Simulation summary

Ti3Co3Si2Ge [P-6] by MACE-MPA-0 (machine-learned potential) → volume 13.2 Å³/atom